DFT results

Pt4CuGa(110) slab (C2/m, monoclinic), 10.8 Å slab by mBEEF => workfunction 5.00 eV
HfZrBi(110) slab (I4mm, tetragonal), 5.3 Å slab by GGA-PBEsol => calculated band gap Eg 0.00 eV
PtSSe (Cm), sheet, 1 layer by optB88-vdW (remark: doubtful) => IP 5.78 eV
RbHgF2Br (P21/m) by GGA-PBEsol => average electron effective mass 0.62 m₀
BaCaScTaO6 (F-43m) by r²SCAN => formation energy from the elements -3.45 eV/atom
Mg2Zn2S3Se (Pm, monoclinic), P-for-S substitution (site 1 of 3), 1/12 substitution by HSE => calculated largest Eg near the Fermi energy 2.122 eV, calculated HOMO-LUMO energy gap ΔEHL 0.963 eV, total spin magnetic moment of the cell 1 Bohr magnetons, maximum local spin moment 0.408 Bohr magnetons
Ba2Au3InGa4 (P-4m2, tetragonal), neutral Ga-on-Au antisite (4-fold site), 30-site supercell by r²SCAN => density of states N(E) averaged over approximately EF ± 0.4 eV 0.447 states/eV per atom
NiAl2O4 (I41/amd), Te substituting for Al, 1 in 8 by HSE => total spin magnetic moment of the cell 7 Bohr magnetons, maximum local spin moment 1.692 Bohr magnetons
YPd2Ga, (100) surface slab, roughly 7 Å in thickness, outermost Ga sites occupied by In by HISS => calculated band gap Eg 0.00 eV
PbCd3Se4 (Pm, monoclinic) by MACE-MPA-0+D3(BJ) (machine-learned potential) => G_Hill 7.52 GPa, Hill Young's modulus EH 20.51 GPa, ν (Hill average) 0.363
MnS2 (R-3m, rhombohedral), 2D sheet, 4L by HSE => IP 5.98 eV
Hg3Zn2Te5 (I-4m2, tetragonal) by Stillinger-Weber (force field) (remark: without LO-TO splitting) => highest Γ-point phonon frequency 258 cm^-1
ScNi4Pt (Cmmm, orthorhombic) by vdW-DF-cx (remark: doubtful: it includes the strain energy of another functional's geometry) => excess enthalpy over a mechanical mixture of P6/mmm ScNi5 and P6/mmm ScPt5 -59.41 meV/atom
Ca6Pd2Ge (P31m, trigonal) by GGA-PBEsol => density of states N(E) averaged over approximately EF ± 0.4 eV 0.612 states/eV per atom
1T-VS2 (P-3m1), Cd substituting for V, 1 in 9 by PBEsol+DMFT => largest long-lived d-shell local moment in the paramagnetic state 0.539 Bohr magnetons, instantaneous d-shell moment (maximum over sites) 1.864 Bohr magnetons
AlVO4 (F-43m, cubic), Cd-for-Al substitution, 1/8 substitution by r²SCAN => mean dopant–neighbour distance over the 4 closest atoms 2.144 Å, ΔV/V (per-atom volumes) -2.585 %
MgCdRh8Zn4Ge2 (I4/mmm, tetragonal) by LDA (remark: doubtful: it includes the strain energy of another functional's geometry) => excess enthalpy over a mechanical mixture of P4/mmm MgRh4Zn2Ge and P4/mmm CdRh4Zn2Ge 1.275 meV/atom
Zr4OsRu3Fe4Sn4 (P-43m, cubic) by GGA-PBEsol => V/N 15.6 Å^3/atom
Au2Al (I4_1/amd, tetragonal), neutral interstitial H, 30-site supercell, μ_Au at the Au-rich limit by PET-OMAD-S (machine-learned potential) => energy of formation 0.70 eV
Ni5GaSe2 (I4/mmm), sheet, 2 layers by r²SCAN => density of states N(E) averaged over approximately EF ± 0.2 eV 0.483 states/eV per atom
MnCoGe(001) slab (Pnma, orthorhombic), 14.0 Å slab by r²SCAN => density of states N(E) averaged over approximately EF ± 0.2 eV 0.389 states/eV per atom, spin polarization P close to the Fermi level 7.59 %, maximum local spin moment 3.787 Bohr magnetons
Gd2Pd2In (P4/mbm), (100) surface, 3.8 Å film by PBEsol+SOC => calculated band gap Eg 0.00 eV
Ni6AuZn5 (P2/m, monoclinic), neutral Au-on-Ni antisite (next to 2 Au, 4 Ni and 6 Zn), 24-site supercell by HSE => density of states N(E) averaged over approximately EF ± 0.4 eV 0.233 states/eV per atom
GeSi7 (C2/m), neutral Si interstitial, 48-atom cell by HSE (remark: doubtful) => calculated largest Eg near the Fermi energy 0.326 eV
MgPbF6 (R-3, rhombohedral), Bi-for-Pb substitution, 1/4 substitution by AM05 => total spin magnetic moment of the cell 0.999 Bohr magnetons, maximum local spin moment 0.214 Bohr magnetons
Sr2Mn3As2O2(100) slab (I4/mmm, tetragonal), 3.9 Å slab by HSE => calculated band gap Eg 0.00 eV
YRuIrSi2 (I-4m2, tetragonal) by r²SCAN => density of states N(E) averaged over approximately EF ± 0.4 eV 0.325 states/eV per atom
PtAu (Cmmm), (100) surface, 6.9 Å film by HSEsol => calculated band gap Eg 0.00 eV; vs experiment: bulk Au0.5Pt0.5 (alloy): band gap 0 eV (metallic, no gap)
TaVGe (Pnma, orthorhombic), Zr-for-vanadium substitution, doped with 25% zirconium by HSE => density of states N(E) averaged over approximately EF ± 0.4 eV 0.269 states/eV per atom
Li2CrCl4 (C2/c, monoclinic), neutral Cr self-interstitial, 28-site supercell by r²SCAN (remark: not the ground state) => greatest distance moved by any host atom 1.599 Å
Ba9Ga4(001) slab (I4/m, tetragonal), 8.4 Å slab by r²SCAN => surface formation energy 0.41 J/m2
PdBiS (P2_13, cubic), Cl-for-S substitution, 1/8 substitution by r²SCAN => density of states N(E) averaged over approximately EF ± 0.4 eV 0.317 states/eV per atom